Simulation summary

With r²SCAN, we obtain for scandium zirconium antimonide (ScZrSb) [No. 139] a states at the Fermi level of 1.08 per eV per atom.
Calculations on the Y-Pd-Sn compound Y2Pd2Sn [No. 127] with r²SCAN yield a states at the Fermi level of 0.50 per eV per atom.